At the r2SCAN level, Ba2PtZn intermetallic (Amm2) shows a theoretical density of 6.735 g/cm^3, a mean NN distance of 2.940 Å, a lattice parameter along the a axis of 4.573 Å, a unit-cell edge length b of 4.657 Å, a unit cell dimension c of 12.39 Å and a ⟨dNN⟩ (Ba site, 7-fold coordination) of 3.461 Å.

At the r2SCAN level, Hf4Nb4InSn (Cmmm) shows a theoretical density of 10.85 g/cm^3, a mean NN distance of 2.942 Å, a lattice parameter along the a axis of 4.916 Å, a unit-cell edge length b of 16.72 Å, a unit cell dimension c of 4.915 Å and a ⟨dNN⟩ (Sn site, 8-fold coordination) of 3.041 Å.

At the PBEsol level, Ba4SSe3 (R-3m) shows a theoretical density of 4.963 g/cm^3, a mean NN distance of 3.238 Å, a lattice parameter along the a axis of 4.591 Å, a unit cell dimension c of 45.01 Å and a ⟨dNN⟩ (Ba site, 6-fold coordination) of 3.247 Å.

At the r2SCAN level, Rh2AgIn3 intermetallic (P4/mmm) shows a theoretical density of 10.37 g/cm^3, a mean NN distance of 2.807 Å, a lattice parameter along the a axis of 3.169 Å, a unit cell dimension c of 10.50 Å and a ⟨dNN⟩ (In site, 14-fold coordination) of 3.031 Å.

According to PBEsol, Y3Fe2Hg intermetallic (P4/mmm) (remark: not the ground state) has a theoretical density of 7.789 g/cm^3, a mean NN distance of 2.949 Å, a lattice parameter along the a axis of 3.406 Å, a unit cell dimension c of 10.64 Å and a ⟨dNN⟩ (Hg site, 14-fold coordination) of 3.320 Å.

At the r2SCAN level, In2AlP2N (Cm) shows a theoretical density of 4.603 g/cm^3, a mean NN distance of 2.154 Å, a lattice parameter along the a axis of 12.61 Å, a unit-cell edge length b of 3.860 Å, a unit cell dimension c of 5.407 Å and a conventional-cell β of 114.3 °.

At the r2SCAN level, Sr3Hg2Mg2P4 (P-3m1) shows a theoretical density of 5.106 g/cm^3, a mean NN distance of 2.773 Å, a lattice parameter along the a axis of 4.336 Å, a unit cell dimension c of 16.71 Å and a ⟨dNN⟩ (Hg site, 3-fold coordination) of 2.631 Å.

According to r2SCAN, Sc3RhIn3Si2 (P-62m) has a theoretical density of 6.088 g/cm^3, a mean NN distance of 2.728 Å, a lattice parameter along the a axis of 6.995 Å, a unit cell dimension c of 4.109 Å and a ⟨dNN⟩ (Rh site, 9-fold coordination) of 2.758 Å.

According to r2SCAN, MgBePb2P4 (magnesium beryllium lead phosphide) (I-4) has a theoretical density of 5.040 g/cm^3, a mean NN distance of 2.348 Å, a lattice parameter along the a axis of 5.690 Å, a unit cell dimension c of 11.63 Å and a ⟨dNN⟩ (Pb site, 4-fold coordination) of 2.627 Å.

At the r2SCAN level, Na2TlPBr6 (R-3) shows a theoretical density of 3.817 g/cm^3, a mean NN distance of 2.734 Å, a lattice parameter along the a axis of 7.109 Å, a unit cell dimension c of 22.69 Å and a ⟨dNN⟩ (Na site, 6-fold coordination) of 2.949 Å.

At the r2SCAN level, MgTaIr2 intermetallic (Fm-3m) shows a theoretical density of 15.81 g/cm^3, a mean NN distance of 2.720 Å, a lattice parameter along the a axis of 6.281 Å and a ⟨dNN⟩ (Ir site, 8-fold coordination) of 2.720 Å.

At the HSE06 level, CsKSb2O4 (C2) shows a theoretical density of 4.201 g/cm^3, a mean NN distance of 2.175 Å, a lattice parameter along the a axis of 7.910 Å, a unit-cell edge length b of 10.49 Å, a unit cell dimension c of 5.540 Å and a conventional-cell β of 124.4 °.

At the r2SCAN level, HfCu intermetallic (Pmma) shows a theoretical density of 12.07 g/cm^3, a mean NN distance of 2.698 Å, a lattice parameter along the a axis of 4.464 Å, a unit-cell edge length b of 3.205 Å, a unit cell dimension c of 4.654 Å and a ⟨dNN⟩ (Cu site, 12-fold coordination) of 2.882 Å.

At the r2SCAN level, Mg5Co intermetallic (P4/mmm) shows a theoretical density of 2.622 g/cm^3, a mean NN distance of 2.868 Å, a lattice parameter along the a axis of 3.171 Å, a unit cell dimension c of 11.37 Å and a ⟨dNN⟩ (Co site, 8-fold coordination) of 2.633 Å.

According to r2SCAN, Sn2TaSb3O12 (P1) has a theoretical density of 7.013 g/cm^3, a mean NN distance of 1.962 Å, a lattice parameter along the a axis of 4.841 Å, a unit-cell edge length b of 5.529 Å, a unit cell dimension c of 8.955 Å and a mean separation ⟨d⟩ between antimony and its 6 closest neighbors of 2.001 Å.

At the r2SCAN level, NbCu3 (P4/mmm) shows a theoretical density of 8.944 g/cm^3, a mean NN distance of 2.544 Å, a lattice parameter along the a axis of 2.667 Å, a unit cell dimension c of 7.399 Å and a ⟨dNN⟩ (Nb site, 12-fold coordination) of 2.749 Å.

According to r2SCAN, Zr2MoTiSi4 (zirconium molybdenum titanium silicide) (Pm) has a theoretical density of 5.694 g/cm^3, a mean NN distance of 2.526 Å, a lattice parameter along the a axis of 5.133 Å, a unit-cell edge length b of 3.726 Å, a unit cell dimension c of 6.692 Å and a conventional-cell β of 92.06 °.

According to rVV10, Ta4Se3S5 (Cm) has a theoretical density of 7.365 g/cm^3, a mean NN distance of 2.530 Å, a lattice parameter along the a axis of 11.94 Å, a unit-cell edge length b of 6.899 Å, a unit cell dimension c of 6.136 Å and a conventional-cell β of 90.81 °.

At the r2SCAN level, TaAu intermetallic (P4/nmm) (m/n superlattice, m = 2, n = 2) shows a theoretical density of 17.91 g/cm^3, a mean NN distance of 2.825 Å, a lattice parameter along the a axis of 3.415 Å, a unit cell dimension c of 6.011 Å, a mean separation ⟨d⟩ between tantalum and its 8 closest neighbors of 2.852 Å and a mean separation ⟨d⟩ between gold and its 8 closest neighbors of 2.837 Å.

At the r2SCAN level, CsNa2SbS4 (I-42m) shows a theoretical density of 2.958 g/cm^3, a mean NN distance of 2.613 Å, a lattice parameter along the a axis of 7.345 Å, a unit cell dimension c of 8.927 Å and a nearest-neighbor distance averaged over S atoms of 2.344 Å.

At the HSE06 level, AlSbO4 (P2_1) shows a theoretical density of 2.940 g/cm^3, a mean NN distance of 1.756 Å, a lattice parameter along the a axis of 5.458 Å, a unit-cell edge length b of 9.212 Å, a unit cell dimension c of 5.498 Å and a conventional-cell β of 119.6 °.

At the HSE06 level, γ-Ge3N4 (Fd-3m) (-1% [001] uniaxial strain) shows a theoretical density of 6.648 g/cm^3, a mean NN distance of 1.909 Å, a minimum distance from Ge to its nearest neighbors of 1.885 Å, a distance from Ge to its farthest first-shell neighbor of 1.987 Å and an average transverse strain of 0.305 %. Experiment gives unstrained Ge3N4 (γ, spinel, Fd-3m) a density of 6.57 g/cm³.

At the r²SCAN+rVV10 level, Pt2GeO6 (C2/m) shows a theoretical density of 9.019 g/cm^3, a mean NN distance of 1.963 Å, a lattice parameter along the a axis of 12.25 Å, a unit-cell edge length b of 3.025 Å, a unit cell dimension c of 5.577 Å and a conventional-cell β of 95.37 °.

At the r2SCAN level, HfZr2GeO8 (P-42m) shows a theoretical density of 7.214 g/cm^3, a mean NN distance of 1.956 Å, a lattice parameter along the a axis of 5.058 Å, a unit cell dimension c of 5.052 Å and a ⟨dNN⟩ (Ge site, 4-fold coordination) of 1.782 Å.